La3AgGeS7 (P63): theory against experiment

Lattice constant c
- calculated, r²SCAN: 5.875 Å
- calculated, PBE: 5.898 Å
- expt.: 5.84 Å (hexagonal)

Band gap
- calculated, SCAN: 2.30 eV
- calculated, r2SCANh: 2.85 eV
- calculated, r²SCAN: 2.29 eV
- calculated, PBE: 1.99 eV
- calculated, HSE06: 2.81 eV
- calculated, TPSS: 2.05 eV
- calculated, PBEsol: 1.83 eV
- calculated, LDA: 1.83 eV
- calculated, HSE06@PBE: 3.41 eV
- expt.: 2.5 eV (hexagonal)

Lattice constant a
- calculated, PBE: 10.5 Å
- calculated, r²SCAN: 10.49 Å
- expt.: 10.36 Å (hexagonal)
- expt.: 10.423 Å (hexagonal)

Density
- calculated, r²SCAN: 4.87 g/cm³
- calculated, HSE06: 4.9 g/cm³
- calculated, r2SCANh: 4.87 g/cm³
- expt.: 4.966 g/cm³ (hexagonal, X-ray density)